Compound  Case  Theory  Remark  Dopant segregation energy referenced to the mid-film site, negative when segregation is favored [eV per Sc]
a free-standing (101) film of 6 cation layers cut from anatase (I41/amd) TiO2  2×1 cell, bare, doped with 2 Sc for Ti and 1 O vacancy per 39 Å² cell, dopants in the outermost cation layer  r²SCAN on r²SCAN+rVV10 geometries  the same calculation in r2SCAN+rVV10 missed its lab check  0.008
free-standing ZrO<sub>2</sub> slab (parent phase: monoclinic P21/c, orientation: (-111), cation layers: 6)  bare, defects per 44 Å²: 2 Sc on Zr and 1 V_O, dopant position: cation layer 2 (surface = 1)  one-shot HSE06 on r²SCAN+rVV10 orbitals and geometries  the same calculation in r2SCAN+rVV10 missed its lab check; includes a move of the O vacancy to the surface  -0.291